Computed values

crystal & space group & theory & bulk modulus [GPa] \\
\hline
Ca$_{2}$HfPt$_{4}$Ge$_{3}$ & P-4m2, tetragonal & r2SCAN & 121 \\
Er$_{2}$YbS$_{4}$ & Pnma, orthorhombic & r2SCAN & 73 \\
MgPdAl$_{2}$ & Cmcm, orthorhombic & r2SCAN & 96 \\
Mg(NO$_{3}$)$_{3}$ & Cc, monoclinic & r2SCAN & 9 \\